Relaxed structures from a DFT study of Ge at the Σ3 (112)[1-10] symmetric tilt grain boundary in fcc Cu

They can include metastable forms and reference structures, such as a clean host or a free molecule. Learned potentials proposed many of the starting structures, and made any amorphous part.

A slab (231 Cu and 1 Ge atoms), relaxed in r2SCAN with the first 20 atoms held:
232
Lattice="5.0567 6.1932 0 -5.0567 6.1932 0 0 0 54.39" pbc="T T F"
Cu -2.526 3.67 26.237
Cu 0.003 3.67 26.237
Cu 2.531 3.67 26.237
Cu 0.003 9.863 26.237
Cu -3.79 5.796 26.675
Cu -1.262 5.796 26.675
Cu 1.267 5.796 26.675
Cu 3.795 5.796 26.675
Cu -1.262 1.969 27.656
Cu 1.267 1.969 27.656
Cu -1.262 8.162 27.656
Cu 1.267 8.162 27.656
Cu 0.003 0.103 28.703
Cu -1.262 4.193 28.675
Cu 1.267 4.193 28.675
Cu -2.526 6.297 28.703
Cu 0.003 6.297 28.703
Cu 2.531 6.297 28.703
Cu -1.262 10.386 28.675
Cu 1.267 10.386 28.675
Cu -1.272 3.767 6.47
Cu 1.256 3.767 6.47
Cu -1.272 9.96 6.47
Cu 1.256 9.96 6.47
Cu -2.537 5.794 7.098
Cu -0.008 5.794 7.098
Cu 2.52 5.794 7.098
Cu -0.008 11.987 7.098
Cu -1.273 1.644 7.754
Cu 1.255 1.644 7.754
Cu -1.273 7.837 7.753
Cu 1.255 7.837 7.753
Cu -2.537 3.695 8.553
Cu -0.009 3.695 8.553
Cu 2.519 3.695 8.553
Cu -0.009 9.889 8.553
Cu -3.801 5.796 9.265
Cu -1.273 5.796 9.265
Cu 1.255 5.796 9.265
Cu 3.784 5.796 9.265
Cu -0.008 1.659 9.984
Cu -2.536 7.852 9.984
Cu -0.008 7.852 9.984
Cu 2.52 7.852 9.984
Cu -1.271 3.728 10.723
Cu 1.257 3.728 10.722
Cu -1.271 9.921 10.722
Cu 1.257 9.921 10.722
Cu -2.534 5.792 11.452
Cu -0.006 5.793 11.452
Cu 2.523 5.792 11.452
Cu -0.006 11.986 11.452
Cu -1.27 1.662 12.177
Cu 1.259 1.662 12.177
Cu -1.269 7.856 12.177
Cu 1.259 7.855 12.177
Cu -2.534 3.726 12.911
Cu -0.005 3.726 12.911
Cu 2.523 3.726 12.911
Cu -0.005 9.919 12.911
Cu -3.797 5.791 13.643
Cu -1.269 5.791 13.643
Cu 1.259 5.791 13.643
Cu 3.788 5.791 13.643
Cu -0.004 1.661 14.369
Cu -2.532 7.854 14.369
Cu -0.004 7.854 14.369
Cu 2.525 7.854 14.369
Cu -1.267 3.724 15.1
Cu 1.262 3.724 15.1
Cu -1.267 9.917 15.1
Cu 1.262 9.917 15.1
Cu -2.53 5.787 15.831
Cu -0.002 5.787 15.831
Cu 2.526 5.787 15.831
Cu -0.002 11.98 15.831
Cu -1.266 1.658 16.558
Cu 1.262 1.658 16.558
Cu -1.266 7.851 16.558
Cu 1.262 7.851 16.558
Cu -2.53 3.721 17.294
Cu -0.002 3.721 17.294
Cu 2.527 3.721 17.294
Cu -0.002 9.914 17.294
Cu -3.793 5.783 18.021
Cu -1.265 5.783 18.021
Cu 1.264 5.783 18.021
Cu 3.792 5.783 18.021
Cu 0 1.655 18.744
Cu -2.528 7.848 18.744
Cu 0 7.848 18.744
Cu 2.529 7.848 18.744
Cu -1.263 3.718 19.494
Cu 1.265 3.718 19.493
Cu -1.263 9.911 19.493
Cu 1.265 9.911 19.493
Cu -2.527 5.779 20.209
Cu 0.001 5.779 20.209
Cu 2.529 5.779 20.209
Cu 0.001 11.973 20.209
Cu -1.263 1.652 20.927
Cu 1.266 1.653 20.927
Cu -1.263 7.846 20.927
Cu 1.265 7.846 20.927
Cu -2.527 3.714 21.701
Cu 0.002 3.714 21.701
Cu 2.53 3.714 21.7
Cu 0.002 9.907 21.7
Cu -3.79 5.772 22.391
Cu -1.262 5.772 22.391
Cu 1.267 5.772 22.391
Cu 3.795 5.772 22.39
Cu 0.003 1.65 23.104
Cu -2.525 7.843 23.104
Cu 0.003 7.843 23.103
Cu 2.531 7.843 23.103
Cu -1.261 3.71 23.93
Cu 1.268 3.709 23.93
Cu -1.261 9.903 23.93
Cu 1.267 9.903 23.93
Cu -2.525 5.762 24.555
Cu 0.004 5.762 24.555
Cu 2.532 5.762 24.555
Cu 0.003 11.955 24.555
Cu -1.259 1.648 25.265
Cu 1.269 1.647 25.265
Cu -1.259 7.841 25.266
Cu 1.269 7.841 25.265
Cu 0.004 2.363 29.819
Cu -2.525 8.557 29.82
Cu 0.004 8.557 29.82
Cu 2.532 8.557 29.819
Cu -3.789 6.605 30.742
Cu -1.26 6.605 30.742
Cu 1.268 6.605 30.742
Cu 3.797 6.605 30.742
Cu -2.523 4.521 31.044
Cu 0.005 4.521 31.044
Cu 2.534 4.521 31.044
Cu 0.005 10.714 31.044
Cu -1.26 2.551 32.005
Cu 1.269 2.551 32.007
Cu -1.259 8.744 32.007
Cu 1.269 8.744 32.006
Cu 0.003 0.495 32.819
Cu -2.525 6.688 32.82
Cu 0.004 6.689 32.82
Cu 2.532 6.688 32.82
Cu -1.261 4.625 33.36
Cu 1.268 4.625 33.361
Cu -1.261 10.818 33.362
Cu 1.267 10.818 33.36
Cu 0.002 2.587 34.195
Cu -2.526 8.781 34.195
Cu 0.003 8.781 34.195
Cu 2.532 8.781 34.195
Cu -3.791 6.71 34.951
Cu -1.262 6.709 34.951
Cu 1.266 6.71 34.951
Cu 3.795 6.709 34.95
Cu -2.528 4.649 35.603
Cu 0.001 4.648 35.603
Cu 2.529 4.648 35.605
Cu 0.001 10.841 35.605
Cu -1.264 2.593 36.384
Cu 1.263 2.594 36.38
Cu -1.264 8.786 36.38
Cu 1.266 8.787 36.381
Cu -0.002 0.525 37.116
Cu -2.53 6.718 37.118
Cu -0.001 6.718 37.117
Cu 2.527 6.718 37.116
Cu -3.796 4.659 37.817
Cu -1.266 4.658 37.816
Cu 1.263 4.659 37.818
Cu 3.79 4.657 37.816
Cu -0.001 2.597 38.571
Cu -2.531 8.791 38.566
Cu -0.002 8.791 38.566
Cu 2.526 8.79 38.571
Cu -3.797 6.726 39.298
Cu -1.267 6.726 39.297
Cu 1.263 6.726 39.298
Cu 3.79 6.725 39.297
Cu -2.533 4.663 40.015
Cu -0.003 4.663 40.015
Cu 2.526 4.663 40.018
Cu -0.005 10.856 40.018
Cu -1.269 2.602 40.755
Cu 1.261 2.603 40.757
Cu -1.269 8.798 40.754
Cu 1.257 8.796 40.757
Cu -0.009 0.538 41.481
Cu -2.537 6.732 41.476
Cu -0.003 6.731 41.476
Cu 2.526 6.731 41.482
Cu -3.8 4.67 42.212
Cu -1.271 4.667 42.207
Cu 1.26 4.669 42.212
Cu 3.787 4.672 42.219
Cu -0.007 2.607 42.944
Cu -2.534 8.798 42.949
Cu -0.007 8.797 42.949
Cu 2.522 8.799 42.943
Cu -1.272 6.732 43.649
Cu -3.806 6.734 43.666
Cu 1.262 6.735 43.666
Cu 3.785 6.743 43.683
Cu -2.533 4.665 44.403
Cu -0.01 4.666 44.403
Cu 2.521 4.668 44.411
Cu -0.008 10.861 44.411
Cu -1.273 2.63 45.139
Cu 1.25 2.61 45.131
Cu -1.273 8.804 45.137
Cu 1.26 8.803 45.131
Cu -2.532 6.709 45.814
Cu -0.018 6.709 45.815
Cu -0.002 0.516 45.85
Cu 2.509 6.709 45.85
Cu 1.258 4.647 46.622
Cu 3.782 4.669 46.645
Cu 1.249 10.84 46.622
Cu -1.275 4.684 46.692
Cu -0.01 2.604 47.298
Cu -2.541 8.818 47.301
Cu -0.011 8.818 47.3
Cu 2.516 8.797 47.298
Cu -3.78 6.759 47.941
Cu 1.228 6.761 47.941
Cu 3.781 6.776 47.93
Ge -1.277 6.815 48.066

A slab (231 Cu and 1 Ge atoms), relaxed in r2SCAN with the first 20 atoms held:
232
Lattice="5.0567 6.1932 0 -5.0567 6.1932 0 0 0 54.39" pbc="T T F"
Cu -2.526 3.67 26.237
Cu 0.003 3.67 26.237
Cu 2.531 3.67 26.237
Cu 0.003 9.863 26.237
Cu -3.79 5.796 26.675
Cu -1.262 5.796 26.675
Cu 1.267 5.796 26.675
Cu 3.795 5.796 26.675
Cu -1.262 1.969 27.656
Cu 1.267 1.969 27.656
Cu -1.262 8.162 27.656
Cu 1.267 8.162 27.656
Cu 0.003 0.103 28.703
Cu -1.262 4.193 28.675
Cu 1.267 4.193 28.675
Cu -2.526 6.297 28.703
Cu 0.003 6.297 28.703
Cu 2.531 6.297 28.703
Cu -1.262 10.386 28.675
Cu 1.267 10.386 28.675
Cu -1.277 3.778 6.473
Cu 1.251 3.778 6.473
Cu -1.277 9.971 6.473
Cu 1.251 9.971 6.473
Cu -2.541 5.805 7.101
Cu -0.013 5.805 7.101
Cu 2.515 5.805 7.101
Cu -0.013 11.998 7.101
Cu -1.278 1.655 7.757
Cu 1.25 1.655 7.756
Cu -1.278 7.848 7.756
Cu 1.25 7.848 7.757
Cu -2.542 3.706 8.556
Cu -0.014 3.707 8.556
Cu 2.515 3.706 8.556
Cu -0.014 9.9 8.556
Cu -3.806 5.807 9.269
Cu -1.278 5.807 9.269
Cu 1.251 5.807 9.269
Cu 3.779 5.807 9.269
Cu -0.013 1.67 9.987
Cu -2.541 7.863 9.987
Cu -0.012 7.863 9.987
Cu 2.516 7.863 9.987
Cu -1.276 3.739 10.726
Cu 1.253 3.739 10.726
Cu -1.276 9.932 10.726
Cu 1.253 9.932 10.726
Cu -2.539 5.803 11.455
Cu -0.01 5.803 11.455
Cu 2.518 5.803 11.455
Cu -0.01 11.996 11.455
Cu -1.274 1.673 12.18
Cu 1.254 1.673 12.18
Cu -1.274 7.866 12.18
Cu 1.254 7.866 12.18
Cu -2.538 3.736 12.914
Cu -0.01 3.736 12.914
Cu 2.519 3.736 12.914
Cu -0.01 9.929 12.914
Cu -3.801 5.8 13.646
Cu -1.273 5.8 13.646
Cu 1.255 5.801 13.646
Cu 3.784 5.8 13.646
Cu -0.008 1.67 14.373
Cu -2.536 7.863 14.373
Cu -0.008 7.863 14.373
Cu 2.521 7.863 14.373
Cu -1.271 3.733 15.104
Cu 1.258 3.733 15.104
Cu -1.271 9.926 15.104
Cu 1.258 9.926 15.104
Cu -2.534 5.795 15.834
Cu -0.006 5.795 15.834
Cu 2.522 5.795 15.835
Cu -0.006 11.988 15.834
Cu -1.27 1.666 16.561
Cu 1.259 1.666 16.561
Cu -1.27 7.859 16.561
Cu 1.259 7.859 16.561
Cu -2.534 3.728 17.297
Cu -0.005 3.728 17.297
Cu 2.523 3.728 17.297
Cu -0.005 9.921 17.297
Cu -3.796 5.79 18.024
Cu -1.268 5.79 18.024
Cu 1.26 5.79 18.024
Cu 3.789 5.79 18.024
Cu -0.003 1.661 18.747
Cu -2.531 7.855 18.746
Cu -0.003 7.855 18.746
Cu 2.526 7.855 18.747
Cu -1.266 3.724 19.496
Cu 1.262 3.724 19.496
Cu -1.266 9.917 19.496
Cu 1.262 9.917 19.496
Cu -2.53 5.785 20.211
Cu -0.002 5.785 20.212
Cu 2.527 5.785 20.211
Cu -0.002 11.978 20.212
Cu -1.265 1.657 20.929
Cu 1.263 1.657 20.929
Cu -1.265 7.851 20.929
Cu 1.263 7.851 20.929
Cu -2.529 3.718 21.703
Cu 0 3.718 21.703
Cu 2.528 3.718 21.703
Cu 0 9.912 21.703
Cu -3.792 5.775 22.392
Cu -1.264 5.775 22.392
Cu 1.265 5.775 22.392
Cu 3.793 5.775 22.392
Cu 0.001 1.653 23.105
Cu -2.527 7.846 23.105
Cu 0.001 7.846 23.105
Cu 2.53 7.846 23.105
Cu -1.262 3.712 23.931
Cu 1.266 3.712 23.931
Cu -1.262 9.905 23.931
Cu 1.266 9.905 23.931
Cu -2.526 5.764 24.556
Cu 0.003 5.763 24.556
Cu 2.531 5.763 24.555
Cu 0.002 11.957 24.556
Cu -1.26 1.648 25.266
Cu 1.268 1.649 25.266
Cu -1.261 7.842 25.266
Cu 1.268 7.842 25.266
Cu 0.004 2.362 29.82
Cu -2.524 8.555 29.82
Cu 0.004 8.555 29.82
Cu 2.532 8.556 29.82
Cu -3.789 6.602 30.741
Cu -1.26 6.601 30.741
Cu 1.268 6.602 30.741
Cu 3.796 6.601 30.741
Cu -2.523 4.517 31.048
Cu 0.005 4.518 31.046
Cu 2.533 4.517 31.046
Cu 0.005 10.71 31.046
Cu -1.259 2.545 32.006
Cu 1.269 2.546 32.007
Cu -1.26 8.739 32.008
Cu 1.268 8.739 32.007
Cu 0.004 0.487 32.818
Cu -2.525 6.681 32.818
Cu 0.004 6.681 32.819
Cu 2.532 6.681 32.819
Cu -1.261 4.617 33.363
Cu 1.267 4.617 33.362
Cu -1.262 10.811 33.362
Cu 1.266 10.811 33.363
Cu 0.002 2.578 34.196
Cu -2.526 8.771 34.196
Cu 0.003 8.772 34.196
Cu 2.531 8.772 34.193
Cu 1.265 6.699 34.95
Cu -3.791 6.699 34.95
Cu -1.263 6.699 34.95
Cu 3.794 6.699 34.95
Cu -2.529 4.638 35.607
Cu 0 4.638 35.606
Cu 2.528 4.638 35.605
Cu -0.001 10.831 35.606
Cu -1.266 2.583 36.381
Cu 1.263 2.582 36.38
Cu -1.264 8.775 36.381
Cu 1.265 8.776 36.381
Cu -0.003 0.515 37.117
Cu -2.53 6.708 37.118
Cu -0.001 6.708 37.117
Cu 2.526 6.707 37.115
Cu -1.267 4.647 37.819
Cu 1.262 4.646 37.819
Cu 3.788 4.647 37.819
Cu 1.26 10.84 37.818
Cu -0.003 2.586 38.566
Cu -2.531 8.78 38.566
Cu -0.002 8.779 38.566
Cu 2.525 8.778 38.569
Cu -3.796 6.714 39.297
Cu -1.267 6.714 39.298
Cu 1.262 6.713 39.297
Cu 3.787 6.713 39.298
Cu -2.533 4.65 40.017
Cu -0.003 4.652 40.018
Cu 2.524 4.651 40.024
Cu -0.007 10.845 40.019
Cu -1.268 2.591 40.755
Cu 1.257 2.591 40.752
Cu -1.268 8.784 40.752
Cu 1.258 8.784 40.756
Cu -0.01 0.527 41.479
Cu -2.535 6.721 41.481
Cu -0.004 6.72 41.48
Cu 2.522 6.722 41.485
Cu -3.802 4.656 42.209
Cu -1.27 4.657 42.209
Cu 1.258 4.658 42.219
Cu 3.785 4.658 42.22
Cu -0.005 2.598 42.949
Cu -2.536 8.791 42.941
Cu 2.52 8.79 42.946
Cu -0.01 8.791 42.95
Cu -3.807 6.721 43.659
Cu -1.266 6.722 43.659
Cu 1.257 6.728 43.669
Cu 3.784 6.728 43.669
Cu -2.538 4.656 44.396
Cu -0.006 4.653 44.413
Cu 2.519 4.662 44.415
Cu -0.012 10.846 44.415
Cu -1.27 2.605 45.135
Cu 1.263 2.594 45.139
Cu -1.284 8.789 45.141
Cu 1.251 8.799 45.136
Cu -0.018 0.497 45.835
Cu -2.539 6.696 45.808
Cu -0.004 6.691 45.835
Cu 2.518 6.704 45.84
Cu -3.798 4.659 46.635
Cu -1.283 4.658 46.634
Cu 1.247 4.659 46.667
Cu 3.785 4.659 46.669
Cu -0.023 2.62 47.315
Cu 0.001 8.815 47.317
Cu 2.517 8.809 47.302
Ge -2.54 8.88 47.514
Cu -3.802 6.785 47.911
Cu -1.278 6.785 47.911
Cu 1.254 6.786 47.926
Cu 3.78 6.786 47.926

A slab (232 Cu and 1 Ge atoms), relaxed in r2SCAN with the first 20 atoms held:
233
Lattice="5.0567 6.1932 0 -5.0567 6.1932 0 0 0 54.39" pbc="T T F"
Cu -2.526 3.67 26.237
Cu 0.003 3.67 26.237
Cu 2.531 3.67 26.237
Cu 0.003 9.863 26.237
Cu -3.79 5.796 26.675
Cu -1.262 5.796 26.675
Cu 1.267 5.796 26.675
Cu 3.795 5.796 26.675
Cu -1.262 1.969 27.656
Cu 1.267 1.969 27.656
Cu -1.262 8.162 27.656
Cu 1.267 8.162 27.656
Cu 0.003 0.103 28.703
Cu -1.262 4.193 28.675
Cu 1.267 4.193 28.675
Cu -2.526 6.297 28.703
Cu 0.003 6.297 28.703
Cu 2.531 6.297 28.703
Cu -1.262 10.386 28.675
Cu 1.267 10.386 28.675
Ge -0.012 7.951 5.751
Cu -1.288 9.93 6.413
Cu 1.26 9.931 6.412
Cu -1.274 3.769 6.458
Cu 1.246 3.768 6.457
Cu -0.014 5.833 6.998
Cu -2.559 5.788 7.079
Cu 2.531 5.79 7.076
Cu -0.014 11.975 7.088
Cu -1.259 1.651 7.762
Cu 1.23 1.651 7.762
Cu -1.341 7.832 7.813
Cu 1.313 7.832 7.815
Cu -2.54 3.717 8.543
Cu -0.014 3.723 8.541
Cu 2.512 3.717 8.542
Cu -0.013 9.903 8.559
Cu -3.799 5.803 9.253
Cu -1.271 5.793 9.265
Cu 1.246 5.793 9.266
Cu 3.774 5.803 9.253
Cu -0.012 1.671 9.99
Cu -2.551 7.861 10.002
Cu -0.012 7.854 9.99
Cu 2.528 7.862 10.001
Cu -1.274 3.734 10.724
Cu 1.252 3.734 10.723
Cu -1.278 9.928 10.722
Cu 1.255 9.928 10.722
Cu -0.01 11.992 11.44
Cu -2.54 5.8 11.453
Cu -0.01 5.798 11.458
Cu 2.52 5.801 11.452
Cu -1.268 1.669 12.189
Cu 1.249 1.669 12.189
Cu -1.273 7.864 12.181
Cu 1.254 7.863 12.181
Cu -2.538 3.733 12.912
Cu -0.009 3.733 12.913
Cu 2.519 3.734 12.912
Cu -0.009 9.928 12.914
Cu -3.802 5.796 13.64
Cu -1.273 5.796 13.645
Cu 1.256 5.797 13.645
Cu 3.787 5.796 13.64
Cu -0.007 1.664 14.379
Cu -2.535 7.86 14.369
Cu -0.007 7.861 14.371
Cu 2.521 7.86 14.369
Cu -1.269 3.729 15.102
Cu 1.258 3.729 15.102
Cu -1.272 9.923 15.104
Cu 1.259 9.923 15.104
Cu -2.535 5.792 15.831
Cu -0.006 5.792 15.835
Cu 2.524 5.793 15.831
Cu -0.006 11.984 15.833
Cu -1.271 1.663 16.561
Cu 1.261 1.663 16.561
Cu -1.27 7.856 16.558
Cu 1.259 7.856 16.559
Cu -2.532 3.727 17.298
Cu -0.005 3.726 17.296
Cu 2.523 3.727 17.297
Cu -0.004 9.918 17.296
Cu -3.796 5.788 18.022
Cu -1.269 5.788 18.022
Cu 1.262 5.787 18.023
Cu 3.79 5.787 18.022
Cu -0.002 1.659 18.744
Cu -2.531 7.854 18.747
Cu -0.003 7.852 18.745
Cu 2.526 7.853 18.746
Cu -1.265 3.722 19.496
Cu 1.261 3.722 19.497
Cu -1.267 9.916 19.494
Cu 1.262 9.916 19.494
Cu -2.53 5.783 20.21
Cu -0.001 5.783 20.207
Cu 2.528 5.783 20.21
Cu -0.001 11.977 20.211
Cu -1.264 1.656 20.928
Cu 1.263 1.656 20.929
Cu -1.264 7.849 20.928
Cu 1.263 7.85 20.928
Cu -2.528 3.717 21.702
Cu 0 3.717 21.705
Cu 2.528 3.718 21.702
Cu 0 9.911 21.702
Cu -3.792 5.775 22.392
Cu -1.263 5.775 22.39
Cu 1.264 5.775 22.39
Cu 3.794 5.775 22.392
Cu 0.002 1.652 23.104
Cu -2.527 7.846 23.103
Cu 0.002 7.846 23.105
Cu 2.53 7.846 23.103
Cu -1.263 3.711 23.932
Cu 1.267 3.712 23.932
Cu -1.262 9.905 23.93
Cu 1.266 9.905 23.93
Cu -2.525 5.764 24.554
Cu 0.003 5.763 24.555
Cu 2.531 5.763 24.554
Cu 0.003 11.956 24.556
Cu -1.26 1.648 25.265
Cu 1.268 1.648 25.265
Cu -1.261 7.842 25.266
Cu 1.268 7.842 25.266
Cu 0.004 2.363 29.82
Cu -2.524 8.556 29.82
Cu 0.004 8.556 29.82
Cu 2.533 8.556 29.82
Cu -3.788 6.604 30.742
Cu -1.26 6.604 30.742
Cu 1.268 6.604 30.742
Cu 3.797 6.604 30.742
Cu -2.523 4.52 31.044
Cu 0.005 4.52 31.044
Cu 2.534 4.52 31.044
Cu 0.005 10.713 31.044
Cu -1.259 2.55 32.007
Cu 1.269 2.55 32.007
Cu -1.259 8.743 32.007
Cu 1.269 8.743 32.007
Cu 0.004 0.493 32.82
Cu -2.524 6.686 32.82
Cu 0.004 6.686 32.821
Cu 2.533 6.686 32.82
Cu -1.261 4.623 33.362
Cu 1.268 4.623 33.362
Cu -1.261 10.816 33.361
Cu 1.267 10.816 33.361
Cu 0.003 2.585 34.196
Cu -2.525 8.778 34.195
Cu 0.003 8.778 34.195
Cu 2.532 8.778 34.195
Cu -3.79 6.707 34.952
Cu -1.262 6.707 34.952
Cu 1.267 6.707 34.952
Cu 3.795 6.707 34.952
Cu -2.527 4.646 35.605
Cu 0.001 4.646 35.606
Cu 2.53 4.646 35.605
Cu 0.001 10.839 35.605
Cu -1.263 2.591 36.382
Cu 1.265 2.591 36.382
Cu -1.263 8.784 36.382
Cu 1.265 8.784 36.382
Cu 0 0.522 37.119
Cu -2.529 6.716 37.119
Cu 0 6.716 37.119
Cu 2.528 6.716 37.119
Cu -3.794 4.655 37.818
Cu -1.266 4.655 37.818
Cu 1.263 4.655 37.818
Cu 3.791 4.655 37.818
Cu -0.001 2.594 38.568
Cu -2.53 8.787 38.568
Cu -0.001 8.787 38.568
Cu 2.527 8.787 38.568
Cu -3.795 6.722 39.301
Cu -1.266 6.722 39.301
Cu 1.262 6.722 39.301
Cu 3.791 6.722 39.301
Cu -2.532 4.66 40.018
Cu -0.003 4.66 40.018
Cu 2.525 4.66 40.018
Cu -0.003 10.853 40.018
Cu -1.268 2.599 40.754
Cu 1.26 2.599 40.754
Cu -1.268 8.792 40.754
Cu 1.26 8.792 40.754
Cu -0.005 0.533 41.486
Cu -2.533 6.726 41.486
Cu -0.005 6.726 41.486
Cu 2.523 6.726 41.486
Cu -3.798 4.664 42.215
Cu -1.269 4.664 42.215
Cu 1.259 4.664 42.215
Cu 3.788 4.664 42.215
Cu -0.005 2.602 42.943
Cu -2.534 8.795 42.943
Cu -0.005 8.795 42.943
Cu 2.523 8.795 42.943
Cu -3.799 6.73 43.673
Cu -1.271 6.73 43.673
Cu 1.258 6.73 43.673
Cu 3.786 6.73 43.673
Cu -2.536 4.661 44.41
Cu -0.008 4.661 44.41
Cu 2.521 4.661 44.41
Cu -0.008 10.854 44.41
Cu -1.273 2.605 45.129
Cu 1.256 2.605 45.129
Cu -1.273 8.798 45.129
Cu 1.256 8.798 45.129
Cu -0.009 0.505 45.842
Cu -2.537 6.698 45.842
Cu -0.009 6.698 45.842
Cu 2.52 6.698 45.842
Cu -1.273 4.647 46.641
Cu 1.255 4.647 46.641
Cu 3.784 4.647 46.641
Cu 1.255 10.84 46.641
Cu -0.008 2.604 47.296
Cu -2.537 8.797 47.296
Cu -0.008 8.797 47.296
Cu 2.52 8.797 47.296
Cu -3.8 6.771 47.925
Cu -1.272 6.771 47.925
Cu 1.256 6.771 47.925
Cu 3.784 6.771 47.925
